Calculated properties

We ran r²SCAN on Co2PdFe4 (I4mm) and found that its volume is 12 Å³/atom.